[RPBE//r²SCAN+rVV10] bare SrO-terminated tetragonal SrTiO3(001), etch step SF4(g) → F (on 2 Sr) + F (on 3 Sr and 1 Ti) + SF2 (on 2 O and 2 Sr) (SF4 breaking its S-F bond), 1.21 nm² cell (remark: not checked against measurements): reaction energy (from the separated reactants to the product) = -4.06 eV
[ωB97M-V//ωB97X-D3(BJ)] Br⁻ formation from gas-phase BaBr⁻ by Ba atom loss (remark: not checked against measurements): dissociation energy at 0 K = 1.69 eV
[PBE0-D3(BJ)] gas-phase reaction ZnMe2 + H2O → ZnMe(OH) + CH4 (remark: not checked against measurements; the barrier from the reactants' complex may be much higher): activation enthalpy at 298 K (one step, from separated reactants) = 71.3 kJ/mol, activation entropy at 298 K and 1 bar (one step, from separated reactants) = -122 J/(mol K)
[HSE06 on r²SCAN+rVV10 geometries] isolated slab with 5 metal-atom layers built from bulk non-polar Pbcn HfO2 in the (101) orientation, indexed on a 4.9 × 5.7 × 5.2 Å cell, bare (remark: not checked against measurements; the k-mesh can miss a band edge): electron affinity (from the bulk band edge, mean of both faces) = 0.94 eV
[RPBE] O at the Rh(111)/β-Si3N4(0001) coincidence interface, one solute atom per 1.56 nm², matched at 25:3 surface cells, rotated by 30°, Si3N4 strained by 2% and 2% (remark: the same calculation in r2SCAN missed its lab check; an idealized interface, with no sites tried inside the Si3N4; includes a transfer of charge that parted faces wouldn't have): Rice-Wang change in the work of separation per solute atom (negative if embrittling) (solute on the Si3N4 fracture surface) = 0.37 eV
[LAK on r²SCAN geometries] a-In–Ga–Zn–O with cation ratio In:Ga:Zn = 2:1:2, O atom (neighbours Zn at 1.88 Å (which has 3 O), In at 2.06 Å (4 O), In at 2.13 Å (6 O); 2.95 Å from the defect) at an O vacancy (charge +1; the missing O was bonded to 1 In, 1 Ga and 1 Zn; nearest metals Zn at 1.8 Å, In at 1.9 Å, Ga at 2.4 Å, Zn at 3.0 Å and In at 3.3 Å) (remark: a learned potential made the glass; this form is never the stable one in HSE06): net s spin on the atom (in its PAW sphere) = 0.007 electrons, net p spin on the atom (in its PAW sphere) = 0.097 electrons
[HSE06 on r²SCAN geometries] a-In–Ga–Zn–O with cation ratio In:Ga:Zn = 4:2:3, In atom (bonded to 6 O; 3.25 Å from the defect) at interstitial H (charge +1; as a hydroxyl; nearest metals In at 2.6 Å, In at 2.7 Å, Zn at 2.9 Å, In at 3.2 Å and In at 3.3 Å) (remark: such values missed their lab check, which had only other elements; a learned potential made the glass): quadrupole coupling C_Q of ¹¹⁵In = -103 MHz
[RPBE//r²SCAN+rVV10] (110) ZnF2, reaction Zn(NH3)* + NH3(g) → Zn(NH3)2* at a top Zn atom (originally bonded to 5 F), 1.65 nm² cell (remark: not checked against measurements; a state may be metastable): reaction energy of the ligand's uptake = -0.26 eV
[r²SCAN+rVV10] coherently strained Ti on Pd(111), 1 monolayer (remark: the program warned about an electronic state; the slab's magnetism may be an artefact): work function = 4.32 eV, shortest distance from the first layer to substrate Pd = 2.66 Å, Bader charge per atom of the first layer = 0.49 e, magnitude of the top layer's Hirshfeld spin moment per atom = 1.20 μB, top layer's d-band centre relative to the Fermi level = 1.11 eV
[HSE06 ΔSCF] HfO2/SiO2 on Si0.75Ge0.25(001) strained to Si, O atom (bonded to 2 Si at 1.64 Å with an angle of 147°; 1.6 Å from the defect's centre; at the Si0.75Ge0.25/SiO2 interface at the channel's lower face) at a Si dangling bond (backed by two Ge and one O) (charge 0; spin moment 1 μB; 0.4 Å into the Si0.75Ge0.25 from the Si0.75Ge0.25/SiO2 interface at the channel's lower face) in a stack (remark: atoms' shifts narrowly missed their lab check; one small model of the interface; the alloy is an ordered stand-in; the mean of any spin-split line): core-level O 1s binding-energy shift (relative to the mean line inside the amorphous SiO2 on the channel's upper face without the defect) = -1.30 eV
[r2SCAN meta-GGA] polar orthorhombic (Pca21) ZrO2 with Ba on 6.25% of the cation sites and compensating vacancies on 3.12% of the O sites, (001) film at 0% biaxial strain, one quasi-random Zr30Ba2O62 cell, single domain, axis 1 the long one and 3 along the polarization as counted from fluorite (remark: not checked against measurements): elastic constant C11 = 313 GPa, elastic constant C22 = 309 GPa, elastic constant C33 = 326 GPa, elastic constant C23 = 101 GPa, elastic constant C13 = 91 GPa, elastic constant C12 = 111 GPa
[harmonic transition-state theory on optB88-vdW//rev-vdW-DF2] dissociation of adsorbed SiHCH3 into SiCH3* and H* on Si-terminated NbSi2(10-12) (remark: the same calculation in rev-vdW-DF2 missed its lab check on barriers): log10 of the forward rate constant in s⁻¹ (200 °C) = 12.8, log10 of the forward rate constant in s⁻¹ (300 °C) = 12.9, log10 of the forward rate constant in s⁻¹ (400 °C) = 12.9, log10 of the backward rate constant in s⁻¹ (300 °C, per site at unit coverages) = 9.6
[r²SCAN+rVV10//rev-vdW-DF2] reaction 3/2 [NiCl2]2(g) + SiCl4(g) + 5 H2(g) → Ni3Si(s) + 10 HCl(g) (remark: this method missed its lab check, putting depositions too far uphill): electronic reaction energy = -0.19 eV, reaction free energy with each gas at 1 bar (200 °C) = -1.52 eV, reaction free energy with each gas at 1 bar (300 °C) = -1.81 eV, reaction free energy with each gas at 1 bar (400 °C) = -2.09 eV
[LAK] CaHg2 (P6/mmm), r2SCAN structure: mean Fermi velocity = 8.79 ×10⁵ m/s
[HSE06 on r²SCAN+rVV10 geometries] wurtzite AlN with Sc on 25% of the cation sites, (0001) film at +3% biaxial strain, one quasi-random Al36Sc12N48 cell (remark: this method missed its lab check): calculated band gap (counting any defect levels) = 4.14 eV
[HSE06 on r²SCAN geometries] a-In–Ga–Zn–O with cation ratio In:Ga:Zn = 10:1:1, In atom (bonded to 6 O at 2.12 to 2.31 Å), defect-free, quenched sample 2 (remark: such values missed their lab check, which had only other elements; a learned potential made the glass): quadrupole coupling C_Q of ¹¹⁵In = 174 MHz